According to hybrid DFT (HSE06), the H–C complex (H_{i}–C_{O}) in baddeleyite-type HfO2 (charge 0, spin 1/2, on the O site with 3 Hf at a mean 2.08 Å, about C1 symmetry, nucleus: Hf with 6 O at 2.08 to 2.21 Å, 1 C at 2.18 Å and 1 H at 2.24 Å, 2.18 Å from the atom with the most spin) (remark: this charge is never the stable one; the isotropic part lacks core polarization) has an isotropic ¹⁷⁷Hf hyperfine coupling a of 24.6 MHz and an axial ¹⁷⁷Hf hyperfine coupling b (A∥ = a + 2b) of 3.55 MHz.